{"formula": "aqueous cleavage of the Si-O bond of Si(OH)3-OAs(OH)2 (a cluster model of arsenic-doped oxide) by OH⁻ with N(CH3)4⁺", "case": "3 extra explicit H2O, [preassociated etchant] = 1 M, associative alternative to the lowest-energy path found", "xc": "ωB97M-V/SMD//B3LYP-D4", "remark": "this method missed its lab check", "Gibbs free energy barrier at 25 °C (largest rise from the reactants or any preceding minimum) [kJ mol⁻¹]": 53.5}
{"formula": "the aqueous cleavage of the Si-O bond of Si(OH)2-O in the ring Si(OH)2O(SiH2O) (a cluster model of strained SiO2) by two HF", "case": "3 further explicit waters, etchant at 1 mol/L, its parts already together, associative path", "xc": "r²SCAN-D4/SMD//B3LYP-D4", "remark": "this method missed its lab check", "Gibbs free energy barrier at 25 °C (largest rise from the reactants or any preceding minimum) [kJ mol⁻¹]": 25.5, "lg(k/s⁻¹) per bond from Eyring theory at 25 °C and c(preassociated etchant) = 1 mol/L": 8.3}